DFT results

GGA-PBEsol run on Sr2PdPtBi2 [Pc] finished: lowest optical-branch frequency at the BZ center (negative for an imaginary mode) = 26.88 cm-1
GGA-PBEsol run on YScN2 [Pmmn], under biaxial strain of +1.5% in the (001) plane, other dimensions fixed (remark: doubtful: two programs disagree under PBEsol) finished: lowest optical-branch frequency at the BZ center (negative for an imaginary mode) = -25.41 cm-1
r²SCAN run on chalcostibite copper antimony disulphide, +2.4% uniaxial strain parallel to [100] finished: lowest optical-branch frequency at the BZ center (negative for an imaginary mode) = 34.34 cm-1
HSE12s run on KRbI2O6 [Pm] finished: lowest optical-branch frequency at the BZ center (negative for an imaginary mode) = -48.80 cm-1
SevenNet-l3i5 (machine-learned potential) run on Y2Si2Se7 [C2/m] finished: lowest optical-branch frequency at the BZ center (negative for an imaginary mode) = -89.04 cm-1
optPBE-vdW run on InGaSe2Te [Cm], biaxial ε∥ = -1.5%, (001) plane finished: lowest optical-branch frequency at the BZ center (negative for an imaginary mode) = 10.09 cm-1
MACE-MPA-0 (machine-learned potential) run on MoPtNi2 [I-4m2] finished: lowest optical-branch frequency at the BZ center (negative for an imaginary mode) = 145.7 cm-1
rVV10 run on WOBr3 [C2/m], +1% uniaxial strain along [100] finished: lowest optical-branch frequency at the BZ center (negative for an imaginary mode) = 32.38 cm-1
SevenNet-0 (machine-learned potential) run on Na2GeSeTe [P21/m] finished: lowest optical-branch frequency at the BZ center (negative for an imaginary mode) = -26.82 cm-1
SevenNet-l3i5 (machine-learned potential) run on CaNiSn [P4/nmm] finished: lowest optical-branch frequency at the BZ center (negative for an imaginary mode) = -49.08 cm-1
PET-MAD-S 1.6 (machine-learned potential) run on La2AlTe [Cmcm], in the unit cell of La2InTe finished: lowest optical-branch frequency at the BZ center (negative for an imaginary mode) = 35.75 cm-1
PET-MAD-S 1.6 (machine-learned potential) run on Zn4SSe2Te [P-4m2] finished: lowest optical-branch frequency at the BZ center (negative for an imaginary mode) = 57.35 cm-1, isotropic average of the lattice thermal conductivity tensor at room temperature = 12.75 W/m·K, phonon thermal conductivity κph in the plane normal to c at room temperature = 14.02 W/m·K, c-axis component of the lattice thermal conductivity tensor at room temperature = 10.20 W/m·K, average κL at room temperature (isotopically pure) = 13.31 W/m·K
GGA-PBEsol run on Sc4Al3 [P6/mmm] finished: lowest optical-branch frequency at the BZ center (negative for an imaginary mode) = 136.1 cm-1, ρab (phonon-limited, 300 K) = 52.02 μΩ·cm, phonon-induced electrical resistivity in the c direction at room temperature = 52.78 μΩ·cm, electron-phonon interaction constant lambda = 0.681, electron mean free path λ (300 K) = 2.414 nm
MACE-MPA-0 (machine-learned potential) run on Sr2ScSbO6 [I4/m] finished: lowest optical-branch frequency at the BZ center (negative for an imaginary mode) = -59.88 cm-1
PET-OMAD-S (machine-learned potential) run on InGa5Sb6 [R3], biaxial ε∥ = -2%, (0001) plane finished: lowest optical-branch frequency at the BZ center (negative for an imaginary mode) = 34.94 cm-1
HSE run on c-Zr3N4 [I-43d], +1% biaxial strain in the (110) plane finished: lowest optical-branch frequency at the BZ center (negative for an imaginary mode) = 124.2 cm-1
SevenNet-0 (machine-learned potential) run on ZnCd2Al3Bi3Se3 [Cm], on the lattice of ZnCd2Al3Bi3Te3 finished: lowest optical-branch frequency at the BZ center (negative for an imaginary mode) = 37.11 cm-1
GGA-PBEsol run on Ga3P2As [P3m1], biaxial ε∥ = -1.5%, (0001) plane finished: lowest optical-branch frequency at the BZ center (negative for an imaginary mode) = 61.92 cm-1, isotropic average of the lattice thermal conductivity tensor at room temperature = 40.16 W/m·K, phonon thermal conductivity κph in the plane normal to c at room temperature = 43.69 W/m·K, c-axis component of the lattice thermal conductivity tensor at room temperature = 33.10 W/m·K, average κL at room temperature (isotopically pure) = 41.62 W/m·K
GGA-PBEsol run on Au2AgZn [Pm] finished: lowest optical-branch frequency at the BZ center (negative for an imaginary mode) = 17.30 cm-1
HSE run on Y3InN [Pm-3m], on the lattice of Sc3InN finished: lowest optical-branch frequency at the BZ center (negative for an imaginary mode) = 163.7 cm-1
r²SCAN run on MgAl [P4/mmm] finished: lowest optical-branch frequency at the BZ center (negative for an imaginary mode) = 216.2 cm-1
GGA-PBEsol run on 1:2 ordered perovskite barium calcium tantalate, under +3% shear between [1-100] and [11-20] finished: lowest optical-branch frequency at the BZ center (negative for an imaginary mode) = -45.55 cm-1, mean electronic dielectric constant ε∞ = 4.624, static refractive index n(0) averaged over directions = 2.150
HSE run on Sr2PbSnO6 [P21/c], pressurized to 12 GPa finished: lowest optical-branch frequency at the BZ center (negative for an imaginary mode) = 90.00 cm-1
HSE run on Ni5Pd [R32] finished: lowest optical-branch frequency at the BZ center (negative for an imaginary mode) = 107.9 cm-1